Calculated properties

Formula & Space group & System & Theory & Remark & Result \\
\hline
2H-copper indium oxide & - & +1.6% biaxial strain in the (11-20) plane, other dimensions held & PET-MAD-S 1.6+D3(BJ) (machine-learned potential) & - & strain energy 7.782 meV/atom; average in-plane normal stress (+ tensile, − compressive) 5.494 GPa \\
carbon & - & atomically thin sheet, +3% biaxial strain in its plane & GFN1-xTB (tight binding) & - & strain energy 64.95 meV/atom; mean normal membrane stress (tension positive) 12.35 N/m \\
CoAg$_3$Cu$_2$Sn$_6$ & P$\bar{3}$m1, trigonal & +2% uniaxial strain along [11-20] & PET-OMat-S (machine-learned potential) & - & strain energy 0.553 meV/atom; uniaxial stress (tension positive) 0.444 GPa \\
Na$_3$HF$_2$ & C2/m, monoclinic & -1.6% uniaxial strain along [100] & DFT (PBE) & - & strain energy 0.877 meV/atom; uniaxial stress (tension positive) -1.042 GPa \\
In$_2$SeS & R3m, rhombohedral & +2.25% biaxial strain in the (0001) plane & PET-OMAD-S+D3(BJ) (machine-learned potential) & - & strain energy 7.297 meV/atom; average in-plane normal stress (+ tensile, − compressive) 1.828 GPa \\
iron sesquioxide & R$\bar{3}$c, rhombohedral & -1.5% biaxial strain in the (0001) plane & DFT (PBEsol) & doubtful & strain energy 4.098 meV/atom \\
Si$_4$GeSn$_3$ & R3m, rhombohedral & +0.8% biaxial strain in the (0001) plane & GFN1-xTB (tight binding) & - & strain energy 0.944 meV/atom; average in-plane normal stress (+ tensile, − compressive) 0.700 GPa \\
Sn$_9$Si$_7$ & Cm, monoclinic & +3.6% biaxial strain in the (001) plane & DFT (PBEsol) & - & strain energy 18.73 meV/atom; average in-plane normal stress (+ tensile, − compressive) 2.931 GPa \\
YScInN$_3$ & P3m1, trigonal & +1.6% biaxial strain in the (10-10) plane, other dimensions held & PET-OMat-S (machine-learned potential) & - & strain energy 7.913 meV/atom; average in-plane normal stress (+ tensile, − compressive) 5.900 GPa \\
manganese monosulfide & Cmc2$_1$, orthorhombic & -0.75% uniaxial strain along [100] & MACE-MPA-0 (machine-learned potential) & - & strain energy 0.100 meV/atom; uniaxial stress (tension positive) -0.186 GPa \\
body-centered cubic niobium metal & - & -0.75% biaxial strain in the (001) plane & EAM (force field) & - & strain energy 1.498 meV/atom; average in-plane normal stress (+ tensile, − compressive) -1.801 GPa \\
Zr$_7$P$_4$O$_8$ & P$\bar{1}$, triclinic & +1.5% uniaxial strain along [010], other dimensions held & DFT (r2SCAN) & - & strain energy 1.602 meV/atom; uniaxial stress (tension positive) 2.342 GPa \\